Simulation summary

hydroxylated anatase TiO2(001), with 4.7 terminal OH per nm², surface O atom (bonded to Ti, and to Ti of the adsorbate; accepting an H bond from O; 0.1 Å above the adsorbate-free surface's top heavy atom) beside the adsorbed product of the step O-H* + Ti(C5Me5)(OMe)3 → O-Ti(C5Me5)(OMe)2* + MeOH, coverage 0.78 per nm²; r²SCAN+rVV10 (remark: the real surface's full reconstruction is left out; the product may have lower forms); interatomic distance between bonded O and Ti atoms: 1.79 angstrom; r(O_surf–Ti_ads): 1.92 angstrom; H···A contact length of the accepted hydrogen bond (D = O): 1.64 angstrom